Computed values

Calculations on TlIn2F7 in Cmmm with HSE06 yield a computed energy gap of 5.1 eV.
With HSE06, we obtain for SiAs2Te4 in P42/m a computed energy gap of 1.3 eV.
Calculations on Hf3Te2 in I4/mmm with r2SCAN+D4 yield an average volume per atom of 25 Å^3/atom.
Calculations on K6BaTh6F30 in R-3 with r2SCAN yield a net magnetic moment μ of 0.0 μB per atom.
With r2SCAN, we obtain for Sr7NdAl4Ta4O24 in P-43m an average volume per atom of 12 Å^3/atom.
With r2SCAN, we obtain for BeInAl2AsSe4 in P1 a net magnetic moment μ of 0.0 μB per atom.
Calculations on the (111) surface of NaLi2Sb in Fm-3m with r2SCAN+rVV10 (remark: may be polar) yield a specific surface energy of 0.8 J/m².
With r2SCAN, we obtain for NaNbO3 in Cc (remark: with most of the surface rearranged) a flatness of the equilibrium crystal shape of 1.71.
With HSEsol, we obtain for PbMg3Be8Te12 in P1 a density of 5.06 g/cm³.
With the study of doping limits (r2SCAN, against HSE06's band edges), we obtain for AuScO2 in P63/mmc an EF − EV at the p-type doping limit of -1.39 eV and an n-type pinning energy below the CBM of 1.93 eV.
With r2SCAN, we obtain for Ho2SiO4Te in Pbcm a K0 of 125 GPa.
Calculations on interstitial H in ThMg2 in Fd-3m with r2SCAN yield a binding energy of an extra hydrogen atom to the host lattice of 0.51 eV, a volume change on inserting one H atom of 4.1 Å³ and a difference in total cell magnetic moment (with minus without one interstitial H atom) of 0.00 μB.
With r2SCAN, we obtain for Cs4NiPtAs4 in Amm2 a K0 of 20 GPa.
Calculations on SrCu16Be7SnSi7Te32 in P-42m with r2SCANh yield an average volume per atom of 26 Å^3/atom.
With HSE06, we obtain for silicon diselenide in Pna21 a computed smallest direct gap of 3.27 eV and a computed SOC-corrected band gap of 3.10 eV. When SiSe2 (phase not stated) is measured, the band gap is 2.4 eV.
With r2SCAN+rVV10, we obtain for TiVO4 in P21/m an E_f of -3.0 eV/atom.